{"compound": "clean AlN(11-20)", "system": "reaction Ga(C2H5)3(g) → Ga(C2H5)2* + C2H5* (dissociative adsorption; Ga(C2H5)2 goes to the N atom and C2H5 to the Al atom) at two bonded surface atoms (bare Al and bare N), 1.07 nm² cell", "method": "r²SCAN+rVV10", "remark": "its k-points omit Γ, so the gap may be too wide", "computed pre-reaction bandgap of the thin slab with surface states included [eV]": 4.03, "computed thin-slab band gap including surface states at the transition state [eV]": 3.67, "computed energy gap of the thin slab including surface states with the products bound to the surface [eV]": 3.24}
{"compound": "amorphous indium-zinc oxide (1:5 In:Zn)", "system": "Zn atom (with a share of the trapped electrons; neighbours O at 1.97, 1.98 and 2.09 Å; nearest metal Zn at 2.59 Å; 1.48 Å from the defect) at an O vacancy with one H 2.3 Å away (charge -1; as H on metal; the missing O was bonded to 1 In and 4 Zn; the metals nearest to the vacant site are Zn at 1.5 Å, Zn at 1.7 Å, Zn at 2.0 Å, Zn at 2.4 Å and In at 2.4 Å)", "method": "LAK ΔSCF on r²SCAN geometries", "remark": "not checked against measurements; a learned potential made the glass; it may ionize in a larger cell; metals trap two of the electrons, and in HSE06 such forms are almost never as stable as charge +1; without the cell's charged background, about 0.2 eV higher per unit of positive charge", "E_B(Zn 2p) − ⟨E_B(Zn 2p, defect-free film)⟩ [eV]": 0.17}
{"compound": "amorphous mixed oxide of indium, gallium and zinc in the atomic proportions 3:2:1", "system": "In atom (bonded to 6 O at 2.11 to 2.25 Å), quenched, defect-free, sample ID 3", "method": "r²SCAN", "remark": "such values missed their lab check, which had only other elements; a learned potential made the glass", "¹¹⁵In NMR quadrupolar coupling parameter C_Q [MHz]": 208, "quadrupolar asymmetry": 0.83}
{"compound": "ZrN", "space_group": "Fm-3m", "system": "Pd diffusion via vacancies, substitutional on the N site, paired with V_N", "method": "r²SCAN", "remark": "not checked against measurements; activation energies built on it missed their lab check", "migration barrier in all three dimensions [eV]": 3.38, "peak energy of the highest impurity–vacancy exchange step, measured from the most strongly bound impurity–vacancy pair [eV]": 2.50}
{"compound": "SiI2N(C(CH3)(NCH(CH3)2))(CH(CH3)2)* → SiIN(C(CH3)(NCH(CH3)2))(CH(CH3)2)* + I* on the Co/Si-terminated CoSi(100) surface", "method": "harmonic transition-state theory on RPBE//rev-vdW-DF2", "remark": "close to its periodic image, so may depend on the cell's size", "log10 of the forward rate constant in s⁻¹ at 200 °C": 10.9, "log10 of the forward rate constant in s⁻¹ at 300 °C": 11.2, "log10 of the forward rate constant in s⁻¹ at 400 °C": 11.4, "lg(k_rev/s⁻¹) at 300 °C, site-normalised, unit coverages": 3.2}
{"compound": "rhombohedral Bi2Se3", "space_group": "R-3m", "system": "Nb on Bi's site, with the pure elements as reservoirs", "method": "rev-vdW-DF2 with HSE06 band edges", "remark": "not checked against measurements", "ΔH_f (E_F = E_VBM + E_g/2) [eV]": -0.82, "equilibrium charge state for a mid-gap Fermi level [e]": 2}
{"compound": "La2O3 in the amorphous state", "system": "reaction La-O + H2O → La-OH + H-O of one molecule with one La-O bond, attack at the La of one LaO7 unit, on a typical 2.34 Å bond whose leaving O is shared by 4 La at 96°, 102° and 102° to it", "method": "rev-vdW-DF2 on r²SCAN+rVV10 geometries", "remark": "the same calculation in r2SCAN+rVV10 missed its lab check on reaction energies; a learned potential made the glass; other bonds change too; the search is unsure in glasses with a metal; the attacked bond doesn't fully break; the search may have missed a lower form", "product-state energy with the free molecule plus empty glass as the zero of energy (negative = more stable) [eV]": -0.31}
{"compound": "the gas-phase protolysis Zr(NH2)2F2 + NH3 → Zr(NH2)3F + HF", "method": "r²SCAN-D4//ωB97X-D3(BJ)", "remark": "the same calculation in ωB97M-V missed its lab check on transition metals' reaction enthalpies", "enthalpy of reaction at 298 K [kJ mol⁻¹]": 121.1}
{"compound": "Si", "system": "complex formed by a substitutional As dopant and a substitutional Pt dopant (AsSi–PtSi), lowest-energy structure taken separately for each charge", "method": "HSE06", "remark": "the spin is unsure", "CTL (0/-1) referenced to the valence band edge, cell volume changed hydrostatically by -1.5% [eV]": 1.018, "CTL (0/-1) referenced to the valence band edge, cell volume changed hydrostatically by +1.5% [eV]": 1.019, "thermodynamic transition level 0/-1 above the valence band edge for +2% biaxial strain on (001), in the most stable defect orientation [eV]": 0.762, "thermodynamic transition level (0/-1) relative to the valence band maximum, uniaxial stress along [110] giving +1% strain, energetically preferred orientation [eV]": 0.976}
{"compound": "MgZn3Se4", "space_group": "P-43m", "system": "Sb on Zn's site, an ordered alloy, with the pure elements as reservoirs", "method": "rev-vdW-DF2 with HSE06 band edges", "remark": "not checked against measurements", "ΔH_f (E_F = E_VBM + E_g/2) [eV]": 2.28, "equilibrium charge state for a mid-gap Fermi level [e]": 1}
{"compound": "ZnF2(110)", "system": "ligand transfer F* + GaCl3 → Cl* + GaFCl2, which hands Cl to a top Zn atom (originally bonded to 5 F), 1.65 nm² cell", "method": "ωB97M-V//r²SCAN+rVV10", "remark": "r2SCAN+rVV10 missed its lab check on barriers; no saddle was found", "intrinsic activation energy (relative to the adsorbed reactant) [eV]": 2.11}
{"compound": "Si DB backed by three C atoms near the 4H-SiC(1-100)/SiO2 interface", "system": "0.2 Å into the 4H-SiC from interface 1, total charge 0, reaction: Si• + H2O → Si-OH + H", "method": "HSE06", "remark": "one path at one site in one model; not checked against measurements", "E_IS − E(DB⁰) − E(H2O, gas) [eV]": -0.19, "apparent activation energy relative to the separated neutral dangling bond and gas-phase H2O [eV]": 1.05}
{"compound": "Zr2Al2O7 in the amorphous state", "system": "reaction Zr-O + HBr → Zr-Br + H-O of one molecule with one Zr-O bond, at one typical 2.19 Å bond of the attacked ZrO7 unit, leaving-group O attached to 1 Al and 3 Zr, its other bonds at 101°, 105° and 114° to this one", "method": "r²SCAN on r²SCAN+rVV10 geometries", "remark": "not checked against measurements; a learned potential made the glass; other bonds change too; the search is unsure in glasses with a metal", "encounter complex energy relative to the infinitely separated molecule and glass [eV]": 4.45}
{"compound": "amorphous indium-gallium oxide (3:1 In:Ga)", "system": "In atom (bonded to 5 O; 2.57 Å from the defect) at interstitial H (charge -1; as a hydroxyl; nearest metals In at 2.6 Å, In at 2.6 Å, In at 3.0 Å, In at 3.0 Å and Ga at 3.2 Å)", "method": "r²SCAN", "remark": "not checked against measurements; a learned potential made the glass; it may ionize in a larger cell; metals trap two of the electrons, and in HSE06 such forms are almost never as stable as charge +1; includes a lasting rearrangement of the glass; without the cell's charged background, about 0.2 eV higher per unit of positive charge; with the core hole its sign may differ", "initial-state In 1s core-level shift (CLS) from the mean In binding energy in the defect-free film [eV]": 0.26, "change in the atom's initial-state In 1s binding energy on introducing the defect [eV]": 0.13}
{"compound": "amorphous gallium-zinc oxide (1:1 Ga:Zn)", "system": "O atom (bonded to 2 Ga and 1 Zn at 1.84 to 1.95 Å), quenched, defect-free, sample ID 6", "method": "r²SCAN", "remark": "such values missed their lab check; a learned potential made the glass", "nuclear quadrupole coupling constant C_Q of ¹⁷O [MHz]": 4.44, "quadrupolar asymmetry": 0.27}
{"compound": "hydroxylated monoclinic HfO2(-111) surface (2.3 terminal OH/nm², 2.3 bridging OH/nm²)", "system": "Cl atom (bonded to Ge; accepting an H bond from O; one of 3 alike) of intact adsorbed GeCl4, coverage 0.76 × 10¹⁴ cm⁻²", "method": "r²SCAN ΔSCF on r²SCAN+rVV10 geometries", "remark": "its lab check passed, but had no case like this; at best metastable, as a reacted form is lower", "E_B(Cl 2p3/2) (adsorbate-free surface E_vac = 0, calibrated to one experimental line) [eV]": 203.55}
{"compound": "amorphous mixed oxide of indium, gallium and zinc in the atomic proportions 1:1:2", "system": "O atom (neighbours Ga at 1.76 Å (which has 3 O), Zn at 1.97 Å (4 O), Zn at 2.02 Å (5 O); 2.72 Å from the defect) at an O vacancy holding one H (charge +1; as H on metal; the missing O was bonded to 2 Ga and 1 Zn; nearest metals Ga at 1.7 Å, Zn at 2.1 Å, Ga at 2.4 Å, Zn at 3.5 Å and Zn at 3.6 Å)", "method": "LAK ΔSCF on r²SCAN geometries", "remark": "not checked against measurements; a learned potential made the glass; without the cell's charged background, about 0.2 eV higher per unit of positive charge", "E_B(O 1s) − ⟨E_B(O 1s, defect-free film)⟩ [eV]": 0.14}
{"compound": "gas-phase ligand-exchange reaction SiH2ClCH3 + Al(CH3)3 → SiH2(CH3)2 + Al(CH3)2Cl", "method": "transition-state theory with Eckart tunneling on PBE0-D3(BJ)//ωB97X-D3(BJ)", "remark": "not checked against measurements", "decadic logarithm of the reaction rate constant in cm³ per molecule per second at 100 °C in the high-pressure limit": -25.2, "decadic logarithm of the reaction rate constant in cm³ per molecule per second at 200 °C in the high-pressure limit": -23.1, "decadic logarithm of the reaction rate constant in cm³ per molecule per second at 300 °C in the high-pressure limit": -21.6, "decadic logarithm of the reaction rate constant in cm³ per molecule per second at 400 °C in the high-pressure limit": -20.6}
{"compound": "MgO", "system": "Re substituting for Mg (ReMg), [defect] = 1×10²⁰ cm⁻³, q = -1, ignoring scattering from mobile carriers", "method": "PBEsol (partly with r²SCAN force constants) + T-matrix and Boltzmann transport", "remark": "the same calculation in r2SCAN missed its lab check on dopants that give free carriers; the defect's scattering is probably a little low", "mean defect scattering rate of 2 THz phonons [ns⁻¹]": 7.9, "mean defect scattering rate of 3 THz phonons [ns⁻¹]": 79, "mean defect scattering rate of 4 THz phonons [ns⁻¹]": 410, "mean defect scattering rate of 6 THz phonons [ns⁻¹]": 220, "mean defect scattering rate of 8 THz phonons [ns⁻¹]": 120, "mean defect scattering rate of 12 THz phonons [ns⁻¹]": 140}
{"compound": "α-Al2O3", "system": "Ge substituting for Al (GeAl), spin-polarized, total moment 0 μB at charge state +1 and 1 μB at charge state 0", "method": "DD-r²SCAN", "remark": "one charge is never the lowest (negative U); such barriers missed their lab check, and real ones can be far lower", "Marcus activation energy for electron capture by the defect in charge state +1 [eV]": 0.05}
{"compound": "interstitial H near the interface of SiO2 on Si(001) (model 2)", "system": "1.2 Å into the Si from interface 1, bonded to 2 Si at charge +1, bonded to 1 O at charge -1", "method": "HISS", "remark": "one site in one model; the same calculation in HSE06 missed its lab check", "E(+1/0) − E_V, with E_V of Si [eV]": 0.68}
{"compound": "GaP", "system": "Zr substituting for Ga (ZrGa), charge -1, spin 1, about Td symmetry, nucleus: Ga with 4 P at 2.36 Å, 6.69 Å from the atom with the most spin, mean of 12 alike", "method": "r²SCAN on HSE06 geometries", "remark": "the isotropic part lacks core polarization; in a test radical the isotropic part was over 25% off the all-electron value", "A_iso(⁶⁹Ga) [MHz]": 5.34, "⁶⁹Ga anisotropic hyperfine parameter b (A∥ = a + 2b) [MHz]": 0.08}
{"compound": "reaction of SiF4 with (CH3)2NNH2 to form SiF3NHN(CH3)2 and HF in the gas phase", "method": "r²SCAN-D4//ωB97X-D3(BJ)", "enthalpy of reaction at 298 K [kJ mol⁻¹]": 68.9}
{"compound": "amorphous gallium-zinc oxide (1:2 Ga:Zn)", "system": "Ga atom (neighbours O at 1.86, 1.88, 1.89, 1.94 and 2.14 Å; nearest metal Zn at 2.94 Å; 4.63 Å from the defect) at an O vacancy holding one H (charge 0; as H on metal; the missing O was bonded to 3 Ga; nearest metals Ga at 1.7 Å, Ga at 1.9 Å, Ga at 2.3 Å, Zn at 3.4 Å and Zn at 3.7 Å)", "method": "r²SCAN", "remark": "not checked against measurements; a learned potential made the glass; it may ionize in a larger cell; this method's Ga and In couplings were 30 to 70% too small in two measured radicals; the isotropic part lacks core polarization; this form is never the stable one in HSE06", "isotropic component of the ⁶⁹Ga hyperfine coupling tensor [MHz]": 157, "smallest-magnitude principal value of the ⁶⁹Ga hyperfine tensor [MHz]": 153, "intermediate-magnitude principal value of the ⁶⁹Ga hyperfine tensor [MHz]": 153, "principal value of A(⁶⁹Ga) with the largest magnitude [MHz]": 165}